When an adlayer of SiH on Si-terminated C54-TiSi2(111) (1.36 nm² cell) is calculated with rev-vdW-DF2 (remark: not checked against measurements; the surface itself rearranges; lies above a mixture of thinner and denser layers in rev-vdW-DF2), the average formation energy per adsorbate at a coverage of 2.2 nm⁻², relative to gas-phase SiH4 and H2 is -0.34 eV.

We ran HSE06-D3(BJ)//r²SCAN+rVV10 on the reaction In* + 3 F* + 3 SiBr4(g) → In vacancy + InBr3(g) + 3 SiFBr3(g) at a top In atom (originally bonded to 6 F) on InF3(01-12) (1.17 nm² cell) (remark: r2SCAN+rVV10 missed its lab check on which materials etch) and found that its total reaction energy per atom removed is 0.84 eV.

We ran transition-state theory on ωB97M(2)//PBE0-D3(BJ) on the gas-phase reaction AlMe3 + H2S → AlMe2(SH) + CH4 (remark: not checked against measurements; the barrier from the reactants' complex may be much higher) and found that its log10 of the pseudo-first-order rate constant in s⁻¹ at 100 Pa of co-reactant and 200 °C is -0.6, its log10 of the pseudo-first-order rate constant in s⁻¹ at 100 Pa of co-reactant and 300 °C is 0.0 and its log10 of the pseudo-first-order rate constant in s⁻¹ at 100 Pa of co-reactant and 400 °C is 0.5.

When gaseous HfBr(NMe2)2 (name: bromobis(dimethylamido)hafnium) is calculated with binary-encounter-Bethe (BEB) theory on Hartree-Fock orbitals with an ωB97M-V threshold (remark: not checked against measurements; Hartree-Fock's electronic state may differ from DFT's), the total electron ionization (EI) cross-section maximum is 23.8 Å² and the position of the maximum in the electron ionisation cross-section is 71 eV.